Simulation summary

monoclinic GaAl3PSb3 (space group Cm, monoclinic) by rMS-RPBEl -> computed minimum vertical band gap 0.644 eV
orthorhombic TaV3Sn4 (space group Amm2, orthorhombic) by PET-OMat-S (machine-learned potential) -> transverse elastic wave velocity in the polycrystal 2.294 km s⁻¹, Debye temperature ΘD from the average sound velocity 278.7 K
orthorhombic HgPb3S2Se2 (space group Pmm2, orthorhombic) by r2SCAN meta-GGA -> atomic volume 26.7 Å³/atom
tetragonal HfGaAl2 (space group P4/mmm, tetragonal) by DFT (PBEsol) -> elastic stiffness c33 155.2 GPa, elastic stiffness c44 63.33 GPa, direction-averaged ωp 7.315 eV, Drude plasma frequency for light polarized in the basal plane 7.273 eV, ωp ∥ c 7.398 eV, direction-averaged resistivity scaling figure of merit (ρ0λ) 8.770 10⁻¹⁶ Ω m²
monoclinic Sr3Ca3GeO8 (space group C2/m, monoclinic) by vdW-DF (remark: doubtful: it includes the strain energy of another functional's geometry) -> alloy formation enthalpy from the Fm-3m parent compounds Ca6GeO8 and Sr6GeO8 29.27 meV/atom
HfRuCoSi (space group F-43m) by MACE-MPA-0 (machine-learned potential) -> B0 218 GPa
tetragonal TiWGe (space group I4mm, tetragonal) by DFT (PBEsol) -> atomic volume 15.2 Å³/atom
trigonal Mg2Cd2SSe3 (space group P3m1, trigonal), +2% biaxial strain in the (11-20) plane, other dimensions held by DD-r²SCANH -> computed minimum vertical band gap 2.748 eV
trigonal TiVBr6 (space group P-31m, trigonal) by rVV10 -> computed E_gap 0.18 eV
AlB2-type NbB2 (space group P6/mmm) by r2SCAN meta-GGA -> density of states N(E) averaged over approximately EF ± 0.4 eV 0.331 states/eV per atom, direction-averaged ωp 8.637 eV, Drude plasma frequency for light polarized in the basal plane 8.509 eV, ωp ∥ c 8.887 eV, direction-averaged resistivity scaling figure of merit (ρ0λ) 6.035 10⁻¹⁶ Ω m², ρλ figure of merit for basal-plane transport 6.124 10⁻¹⁶ Ω m²
monoclinic NaFeTiS4 (space group Cm, monoclinic), at 2.5 GPa by PBEsol+DMFT -> maximum dynamically screened moment of a d shell in the paramagnetic state 0.851 μ_B, instantaneous d-shell moment (maximum over sites) 1.691 μ_B, quasiparticle mass enhancement 2.261
LuCoZn (space group Imma) by PBEsol+SOC -> density of states N(E) averaged over approximately EF ± 0.2 eV 0.651 states/eV per atom
hexagonal Nb3VAu3 (space group P-6m2, hexagonal) by WC (remark: not the ground state; doubtful: it includes the strain energy of another functional's geometry) -> alloy formation enthalpy from the P6/mmm parent compounds Nb4Au3 and V4Au3 49.35 meV/atom
hexagonal Hf4AgGaN2 (space group P-6m2, hexagonal) by r2SCAN meta-GGA (remark: doubtful) -> electron-phonon coupling strength λ 0.536
Ca4Cd (space group I4/m) by HSE06 hybrid DFT -> atomic volume 38.0 Å³/atom
Pb2CdSn2S5 (space group R-3m) by TASK -> computed E_gap 1.04 eV